Relaxed structures from a DFT study of the solute Si on the (111) surface of Ir (Fm-3m); unreconstructed, with the B step (close-packed, with a triangular microfacet), on the vicinal (332) surface with terraces 12.5 Å wide, one Si per 8.1 Å of step

They can include metastable forms, forms that only their symmetry keeps from distorting, and reference structures, such as a clean host or a free molecule. Many lattices were held, and may come from another functional.

A slab (80 Ir and 1 Si atoms), relaxed in PBEsol with the first 39 atoms held:
81
Lattice="8.1361 0 0 0 12.7206 0 0 0 24.6" pbc="T T F"
Ir 1.356 8.095 5.485
Ir 4.068 8.095 5.485
Ir 6.78 8.095 5.485
Ir 0 10.408 5.894
Ir 2.712 10.408 5.894
Ir 5.424 10.408 5.894
Ir 1.356 0 6.303
Ir 4.068 0 6.303
Ir 6.78 0 6.303
Ir 0 2.313 6.711
Ir 2.712 2.313 6.711
Ir 5.424 2.313 6.711
Ir 1.356 4.626 7.12
Ir 4.068 4.626 7.12
Ir 6.78 4.626 7.12
Ir 0 6.939 7.529
Ir 2.712 6.939 7.529
Ir 5.424 6.939 7.529
Ir 1.356 9.251 7.938
Ir 4.068 9.251 7.938
Ir 6.78 9.251 7.938
Ir 0 11.564 8.347
Ir 2.712 11.564 8.347
Ir 5.424 11.564 8.347
Ir 1.356 1.156 8.756
Ir 4.068 1.156 8.756
Ir 6.78 1.156 8.756
Ir 0 3.469 9.165
Ir 2.712 3.469 9.165
Ir 5.424 3.469 9.165
Ir 1.356 5.782 9.573
Ir 4.068 5.782 9.573
Ir 6.78 5.782 9.573
Ir 0 8.095 9.982
Ir 2.712 8.095 9.982
Ir 5.424 8.095 9.982
Ir 1.356 10.408 10.391
Ir 4.068 10.408 10.391
Ir 6.78 10.408 10.391
Ir 2.721 0.006 10.767
Ir 5.415 0.006 10.767
Ir 0 12.718 10.78
Ir 1.356 2.311 11.2
Ir 4.068 2.319 11.208
Ir 6.78 2.311 11.2
Ir 0 4.617 11.631
Ir 2.71 4.61 11.619
Ir 5.426 4.61 11.619
Ir 1.355 6.908 12.027
Ir 4.068 6.906 12.03
Ir 6.781 6.908 12.027
Ir 0 9.245 12.411
Ir 2.71 9.237 12.425
Ir 5.426 9.237 12.425
Ir 1.343 11.542 12.833
Ir 6.793 11.542 12.833
Ir 4.068 11.565 12.806
Ir 0 1.116 13.215
Ir 2.718 1.119 13.205
Ir 5.418 1.119 13.205
Ir 1.358 3.442 13.621
Ir 6.778 3.442 13.621
Ir 4.068 3.476 13.623
Ir 2.707 5.827 14.144
Ir 5.429 5.827 14.144
Ir 0 5.846 14.157
Ir 1.353 8.131 14.431
Ir 4.068 8.118 14.443
Ir 6.783 8.131 14.431
Si 0 10.423 14.763
Ir 2.743 10.398 14.823
Ir 5.393 10.398 14.823
Ir 1.349 12.715 15.23
Ir 4.068 12.698 15.219
Ir 6.787 12.715 15.23
Ir 0 2.263 15.627
Ir 2.7 2.261 15.619
Ir 5.436 2.261 15.619
Ir 1.356 4.497 15.974
Ir 4.068 4.465 15.991
Ir 6.78 4.497 15.974

A slab (80 Ir and 1 Si atoms), relaxed in PBEsol with the first 39 atoms held:
81
Lattice="8.1361 0 0 0 12.7206 0 0 0 24.6" pbc="T T F"
Ir 1.356 8.095 5.485
Ir 4.068 8.095 5.485
Ir 6.78 8.095 5.485
Ir 0 10.408 5.894
Ir 2.712 10.408 5.894
Ir 5.424 10.408 5.894
Ir 1.356 0 6.303
Ir 4.068 0 6.303
Ir 6.78 0 6.303
Ir 0 2.313 6.711
Ir 2.712 2.313 6.711
Ir 5.424 2.313 6.711
Ir 1.356 4.626 7.12
Ir 4.068 4.626 7.12
Ir 6.78 4.626 7.12
Ir 0 6.939 7.529
Ir 2.712 6.939 7.529
Ir 5.424 6.939 7.529
Ir 1.356 9.251 7.938
Ir 4.068 9.251 7.938
Ir 6.78 9.251 7.938
Ir 0 11.564 8.347
Ir 2.712 11.564 8.347
Ir 5.424 11.564 8.347
Ir 1.356 1.156 8.756
Ir 4.068 1.156 8.756
Ir 6.78 1.156 8.756
Ir 0 3.469 9.165
Ir 2.712 3.469 9.165
Ir 5.424 3.469 9.165
Ir 1.356 5.782 9.573
Ir 4.068 5.782 9.573
Ir 6.78 5.782 9.573
Ir 0 8.095 9.982
Ir 2.712 8.095 9.982
Ir 5.424 8.095 9.982
Ir 1.356 10.408 10.391
Ir 4.068 10.408 10.391
Ir 6.78 10.408 10.391
Ir 0 12.718 10.776
Ir 2.713 12.713 10.777
Ir 5.423 12.713 10.777
Ir 1.356 2.315 11.193
Ir 4.068 2.318 11.195
Ir 6.781 2.315 11.193
Ir 0 4.616 11.64
Ir 2.701 4.62 11.632
Ir 5.435 4.62 11.632
Ir 1.341 6.892 12.042
Ir 4.068 6.916 12.016
Ir 6.795 6.892 12.042
Ir 0 9.21 12.43
Ir 2.715 9.231 12.41
Ir 5.422 9.231 12.41
Ir 1.355 11.55 12.822
Ir 4.068 11.566 12.818
Ir 6.781 11.55 12.822
Ir 0 1.121 13.2
Ir 2.708 1.127 13.201
Ir 5.428 1.127 13.201
Ir 4.068 3.432 13.626
Ir 1.343 3.454 13.619
Ir 6.793 3.454 13.619
Ir 2.754 5.823 14.111
Ir 5.382 5.823 14.111
Ir 4.068 8.123 14.409
Ir 1.357 8.118 14.452
Ir 6.78 8.118 14.452
Ir 0 10.421 14.82
Ir 2.714 10.413 14.819
Ir 5.422 10.413 14.819
Ir 1.356 0.009 15.221
Ir 6.78 0.009 15.221
Ir 4.068 12.682 15.217
Si 0 6.41 15.428
Ir 0 2.305 15.603
Ir 2.727 2.262 15.611
Ir 5.409 2.262 15.611
Ir 1.345 4.535 15.949
Ir 6.791 4.535 15.949
Ir 4.068 4.503 15.961

A slab (80 Ir and 1 Si atoms), relaxed in PBEsol with the first 39 atoms held:
81
Lattice="8.1361 0 0 0 12.7206 0 0 0 24.6" pbc="T T F"
Ir 1.356 8.095 5.485
Ir 4.068 8.095 5.485
Ir 6.78 8.095 5.485
Ir 0 10.408 5.894
Ir 2.712 10.408 5.894
Ir 5.424 10.408 5.894
Ir 1.356 0 6.303
Ir 4.068 0 6.303
Ir 6.78 0 6.303
Ir 0 2.313 6.711
Ir 2.712 2.313 6.711
Ir 5.424 2.313 6.711
Ir 1.356 4.626 7.12
Ir 4.068 4.626 7.12
Ir 6.78 4.626 7.12
Ir 0 6.939 7.529
Ir 2.712 6.939 7.529
Ir 5.424 6.939 7.529
Ir 1.356 9.251 7.938
Ir 4.068 9.251 7.938
Ir 6.78 9.251 7.938
Ir 0 11.564 8.347
Ir 2.712 11.564 8.347
Ir 5.424 11.564 8.347
Ir 1.356 1.156 8.756
Ir 4.068 1.156 8.756
Ir 6.78 1.156 8.756
Ir 0 3.469 9.165
Ir 2.712 3.469 9.165
Ir 5.424 3.469 9.165
Ir 1.356 5.782 9.573
Ir 4.068 5.782 9.573
Ir 6.78 5.782 9.573
Ir 0 8.095 9.982
Ir 2.712 8.095 9.982
Ir 5.424 8.095 9.982
Ir 1.356 10.408 10.391
Ir 4.068 10.408 10.391
Ir 6.78 10.408 10.391
Ir 2.715 12.714 10.781
Ir 5.424 12.717 10.778
Ir 8.133 12.714 10.781
Ir 1.356 2.29 11.156
Ir 4.068 2.316 11.204
Ir 6.781 2.316 11.204
Ir 2.715 4.606 11.621
Ir 5.424 4.62 11.628
Ir 8.134 4.606 11.621
Ir 1.356 6.901 12.033
Ir 4.068 6.91 12.028
Ir 6.78 6.91 12.028
Ir 2.714 9.237 12.421
Ir 5.424 9.235 12.424
Ir 8.135 9.237 12.421
Ir 1.356 11.563 12.832
Ir 4.065 11.552 12.816
Ir 6.783 11.552 12.816
Ir 0.004 1.136 13.207
Ir 2.708 1.136 13.207
Ir 5.424 1.123 13.211
Ir 1.356 3.458 13.616
Ir 4.066 3.453 13.632
Ir 6.782 3.453 13.632
Ir 0.01 5.81 14.132
Ir 2.703 5.81 14.132
Ir 5.424 5.844 14.156
Ir 1.356 8.126 14.421
Ir 4.068 8.124 14.433
Ir 6.781 8.124 14.433
Ir 2.715 10.401 14.82
Ir 5.424 10.437 14.826
Ir 8.133 10.401 14.82
Ir 1.356 0.018 15.231
Ir 4.068 12.71 15.223
Ir 6.781 12.71 15.223
Ir 2.725 2.263 15.621
Ir 5.424 2.278 15.64
Ir 8.124 2.263 15.621
Si 1.356 4.426 15.871
Ir 4.079 4.501 15.999
Ir 6.769 4.501 15.999

A slab (81 Ir and 1 Si atoms), relaxed in PBEsol with the first 39 atoms held:
82
Lattice="8.1361 0 0 0 12.7206 0 0 0 24.6" pbc="T T F"
Ir 1.356 8.095 5.485
Ir 4.068 8.095 5.485
Ir 6.78 8.095 5.485
Ir 0 10.408 5.894
Ir 2.712 10.408 5.894
Ir 5.424 10.408 5.894
Ir 1.356 0 6.303
Ir 4.068 0 6.303
Ir 6.78 0 6.303
Ir 0 2.313 6.711
Ir 2.712 2.313 6.711
Ir 5.424 2.313 6.711
Ir 1.356 4.626 7.12
Ir 4.068 4.626 7.12
Ir 6.78 4.626 7.12
Ir 0 6.939 7.529
Ir 2.712 6.939 7.529
Ir 5.424 6.939 7.529
Ir 1.356 9.251 7.938
Ir 4.068 9.251 7.938
Ir 6.78 9.251 7.938
Ir 0 11.564 8.347
Ir 2.712 11.564 8.347
Ir 5.424 11.564 8.347
Ir 1.356 1.156 8.756
Ir 4.068 1.156 8.756
Ir 6.78 1.156 8.756
Ir 0 3.469 9.165
Ir 2.712 3.469 9.165
Ir 5.424 3.469 9.165
Ir 1.356 5.782 9.573
Ir 4.068 5.782 9.573
Ir 6.78 5.782 9.573
Ir 0 8.095 9.982
Ir 2.712 8.095 9.982
Ir 5.424 8.095 9.982
Ir 1.356 10.408 10.391
Ir 4.068 10.408 10.391
Ir 6.78 10.408 10.391
Ir 2.712 12.713 10.782
Ir 5.426 12.71 10.783
Ir 8.134 12.71 10.783
Ir 1.353 2.306 11.195
Ir 4.071 2.306 11.195
Ir 6.78 2.312 11.201
Ir 2.712 4.584 11.572
Ir 5.426 4.61 11.624
Ir 8.134 4.61 11.624
Ir 1.354 6.91 12.029
Ir 4.07 6.91 12.029
Ir 6.78 6.913 12.019
Ir 0.008 9.232 12.422
Ir 2.712 9.228 12.442
Ir 5.416 9.232 12.422
Ir 6.78 11.541 12.832
Ir 1.357 11.554 12.834
Ir 4.067 11.554 12.834
Ir 0.001 1.129 13.212
Ir 2.712 1.134 13.216
Ir 5.423 1.129 13.212
Ir 6.78 3.441 13.625
Ir 1.355 3.455 13.627
Ir 4.069 3.455 13.627
Ir 2.712 5.763 14.012
Ir 5.458 5.832 14.136
Ir 8.102 5.832 14.136
Ir 6.78 8.128 14.423
Ir 1.358 8.113 14.517
Ir 4.066 8.113 14.517
Ir 0.002 10.409 14.829
Ir 2.712 10.431 14.837
Ir 5.422 10.409 14.829
Ir 1.355 0.013 15.233
Ir 4.069 0.013 15.233
Ir 6.78 0 15.227
Ir 0 2.283 15.628
Ir 2.712 2.308 15.632
Ir 5.424 2.283 15.628
Ir 6.78 4.504 15.983
Ir 1.351 4.562 16.002
Ir 4.073 4.562 16.002
Si 2.712 6.715 16.173

A slab (81 Ir and 1 Si atoms), relaxed in PBEsol with the first 39 atoms held:
82
Lattice="8.1361 0 0 0 12.7206 0 0 0 24.6" pbc="T T F"
Ir 1.356 8.095 5.485
Ir 4.068 8.095 5.485
Ir 6.78 8.095 5.485
Ir 0 10.408 5.894
Ir 2.712 10.408 5.894
Ir 5.424 10.408 5.894
Ir 1.356 0 6.303
Ir 4.068 0 6.303
Ir 6.78 0 6.303
Ir 0 2.313 6.711
Ir 2.712 2.313 6.711
Ir 5.424 2.313 6.711
Ir 1.356 4.626 7.12
Ir 4.068 4.626 7.12
Ir 6.78 4.626 7.12
Ir 0 6.939 7.529
Ir 2.712 6.939 7.529
Ir 5.424 6.939 7.529
Ir 1.356 9.251 7.938
Ir 4.068 9.251 7.938
Ir 6.78 9.251 7.938
Ir 0 11.564 8.347
Ir 2.712 11.564 8.347
Ir 5.424 11.564 8.347
Ir 1.356 1.156 8.756
Ir 4.068 1.156 8.756
Ir 6.78 1.156 8.756
Ir 0 3.469 9.165
Ir 2.712 3.469 9.165
Ir 5.424 3.469 9.165
Ir 1.356 5.782 9.573
Ir 4.068 5.782 9.573
Ir 6.78 5.782 9.573
Ir 0 8.095 9.982
Ir 2.712 8.095 9.982
Ir 5.424 8.095 9.982
Ir 1.356 10.408 10.391
Ir 4.068 10.408 10.391
Ir 6.78 10.408 10.391
Ir 5.424 0 10.773
Ir 2.715 12.717 10.781
Ir 8.133 12.717 10.781
Ir 1.356 2.313 11.198
Ir 4.073 2.314 11.202
Ir 6.776 2.314 11.202
Ir -0.001 4.608 11.62
Ir 2.713 4.608 11.62
Ir 5.424 4.61 11.621
Ir 1.356 6.904 12.028
Ir 4.069 6.901 12.026
Ir 6.779 6.901 12.026
Ir 0.012 9.239 12.421
Ir 2.7 9.239 12.421
Ir 5.424 9.237 12.413
Ir 1.356 11.551 12.83
Ir 4.059 11.556 12.828
Ir 6.789 11.556 12.828
Ir 0.003 1.115 13.21
Ir 2.709 1.115 13.21
Ir 5.424 1.122 13.208
Ir 1.356 3.443 13.617
Ir 4.067 3.448 13.622
Ir 6.781 3.448 13.622
Ir 2.716 5.819 14.141
Ir 5.424 5.822 14.139
Ir 8.132 5.819 14.141
Ir 1.356 8.093 14.42
Ir 4.072 8.102 14.42
Ir 6.776 8.102 14.42
Ir 5.424 10.397 14.822
Ir 2.784 10.358 14.874
Ir 8.064 10.358 14.874
Ir 4.087 0.011 15.224
Ir 6.761 0.011 15.224
Ir 1.356 0.062 15.295
Ir 2.723 2.288 15.626
Ir 5.424 2.287 15.625
Ir 8.125 2.288 15.626
Ir 1.356 4.506 15.977
Ir 4.067 4.509 15.982
Ir 6.781 4.509 15.982
Si 1.356 10.868 16.679

A slab (81 Ir and 1 Si atoms), relaxed in PBEsol with the first 39 atoms held:
82
Lattice="8.1361 0 0 0 12.7206 0 0 0 24.6" pbc="T T F"
Ir 1.356 8.095 5.485
Ir 4.068 8.095 5.485
Ir 6.78 8.095 5.485
Ir 0 10.408 5.894
Ir 2.712 10.408 5.894
Ir 5.424 10.408 5.894
Ir 1.356 0 6.303
Ir 4.068 0 6.303
Ir 6.78 0 6.303
Ir 0 2.313 6.711
Ir 2.712 2.313 6.711
Ir 5.424 2.313 6.711
Ir 1.356 4.626 7.12
Ir 4.068 4.626 7.12
Ir 6.78 4.626 7.12
Ir 0 6.939 7.529
Ir 2.712 6.939 7.529
Ir 5.424 6.939 7.529
Ir 1.356 9.251 7.938
Ir 4.068 9.251 7.938
Ir 6.78 9.251 7.938
Ir 0 11.564 8.347
Ir 2.712 11.564 8.347
Ir 5.424 11.564 8.347
Ir 1.356 1.156 8.756
Ir 4.068 1.156 8.756
Ir 6.78 1.156 8.756
Ir 0 3.469 9.165
Ir 2.712 3.469 9.165
Ir 5.424 3.469 9.165
Ir 1.356 5.782 9.573
Ir 4.068 5.782 9.573
Ir 6.78 5.782 9.573
Ir 0 8.095 9.982
Ir 2.712 8.095 9.982
Ir 5.424 8.095 9.982
Ir 1.356 10.408 10.391
Ir 4.068 10.408 10.391
Ir 6.78 10.408 10.391
Ir 0 12.713 10.791
Ir 2.715 12.715 10.778
Ir 5.421 12.715 10.778
Ir 1.355 2.315 11.199
Ir 4.068 2.324 11.19
Ir 6.781 2.315 11.199
Ir 0 4.612 11.621
Ir 2.71 4.61 11.622
Ir 5.426 4.61 11.622
Ir 1.358 6.901 12.028
Ir 4.068 6.901 12.022
Ir 6.778 6.901 12.028
Ir 0 9.232 12.395
Ir 2.708 9.239 12.419
Ir 5.428 9.239 12.419
Ir 1.348 11.557 12.843
Ir 4.068 11.557 12.831
Ir 6.789 11.557 12.843
Ir 0 1.115 13.221
Ir 2.719 1.131 13.187
Ir 5.418 1.131 13.187
Ir 1.355 3.435 13.621
Ir 4.068 3.447 13.62
Ir 6.781 3.435 13.621
Ir 0 5.825 14.143
Ir 2.714 5.828 14.14
Ir 5.423 5.828 14.14
Ir 1.351 8.116 14.417
Ir 4.068 8.111 14.418
Ir 6.785 8.116 14.417
Ir 2.738 10.386 14.822
Ir 5.398 10.386 14.822
Ir 0 10.367 14.888
Ir 4.068 0.001 15.216
Ir 1.38 12.718 15.305
Ir 6.756 12.718 15.305
Ir 0 2.304 15.635
Ir 2.716 2.277 15.615
Ir 5.421 2.277 15.615
Ir 1.361 4.506 15.975
Ir 4.068 4.504 15.978
Ir 6.775 4.506 15.975
Si 0 11.639 16.902
